Calculated properties

AM05 gives Cu3Al5 (Amm2) a density of states N(E) averaged over approximately EF ± 0.2 eV of 0.334 states/eV per atom.